{"formula": "Mg3Si2GeP6", "sg": "C2", "xc": "DFT (r2SCAN)", "remark": "doubtful", "electron effective mass m* [m₀]": 0.24}
{"formula": "CaPtSb2", "sg": "P4/nmm", "case": "on the lattice of CaNiSb2", "xc": "DFT (PBEsol)", "calculated VBM–CBM gap [eV]": 0.00}